HISS predicts that a regular Si-Si bond near the interface of SiO2 on Si(001) (model 3) (1.6 Å into the Si from interface 1, total charge 0, reaction: Si-Si + HCl → Si-Cl + H-Si) (remark: one path at one site in one model; not checked against measurements) has an energy of the initial state relative to the neutral site alone and HCl in the gas of 0.68 eV and an energy of the final state relative to the neutral site alone and HCl in the gas of 1.17 eV.
HISS predicts that a regular Al-O bond near the interface of Al2O3 on cation-terminated In0.5Ga0.5As(001) (1.3 Å into the amorphous Al2O3 from interface 1, the upper cation-terminated (001) face of In0.5Ga0.5As against Al2O3, total charge 0, reaction: among the atoms of Al-O + HCl, a step that breaks In-Cl, O-Al, Al-O and O-H and forms As-In, O-H, Al-O and Al-Cl) (remark: one path at one site in one model; an end point may not be fully relaxed; not checked against measurements) has an energy of the initial state relative to the neutral site alone and HCl in the gas of -0.53 eV and an energy of the final state relative to the neutral site alone and HCl in the gas of 1.05 eV.